Computed values

Task: estimate the LDA result for RbTaF3 (Pm-3m).
Answer: near-Fermi-level density of states (DOS, window half-width ≈ 0.2 eV) 1.108 states/eV per atom